DFT results

Q: What does r2SCAN+D3(BJ)-ATM give for a neutral vacancy on the gold sublattice (next to 12 Au) in VAu$_4$ (space group Fmmm, no. 69) (30-atom cell)?
A: The mean density of states in a window of roughly ±0.4 eV centred on E$_F$ is 0.476 states/eV per atom, the total spin moment m$_s$ of the cell is 0.059 Bohr magnetons and the largest on-site spin moment is 2.119 Bohr magnetons.

Q: What does r2SCAN+D3(BJ)-ATM give for Mg$_9$GaSn$_2$ (space group P4/mmm, no. 123)?
A: The mean density of states in a window of roughly ±0.4 eV centred on E$_F$ is 0.356 states/eV per atom.

Q: What does PBEsol give for CoAgCu (space group P2/m, no. 10)?
A: The mean density of states in a window of roughly ±0.4 eV centred on E$_F$ is 0.837 states/eV per atom, the spin polarization near E$_F$ is -61.22 % and the largest on-site spin moment is 1.722 Bohr magnetons.

Q: What does PBEsol give for a neutral vacancy on the scandium sublattice in ScNbGe (space group I4/mmm, no. 139) (30-atom cell)?
A: The mean density of states in a window of roughly ±0.4 eV centred on E$_F$ is 0.808 states/eV per atom.